Calculated properties

formula, space group, system, functional, remark, result
KZn2(BO3)Cl2, R32, -, r2SCAN meta-GGA, signs depend on the cell's orientation, electronic contribution to the electro-optic coefficient r11 -0.42 pm/V; electronic contribution to the electro-optic coefficient r41 0.00 pm/V
magnesium hexafluorostannate, "R-3, #148", p-type conduction, HSE06 + SOC, "The holes are so heavy that they may hop rather than move in bands, which the calculation assumes", "Seebeck coefficient (1e+18 cm⁻³ doping, 600 K) 908 μV K⁻¹; Seebeck coefficient (1e+19 cm⁻³ doping, 600 K) 710 μV K⁻¹; Seebeck coefficient (1e+20 cm⁻³ doping, 600 K) 512 μV K⁻¹; Seebeck coefficient (1e+21 cm⁻³ doping, 600 K) 313 μV K⁻¹"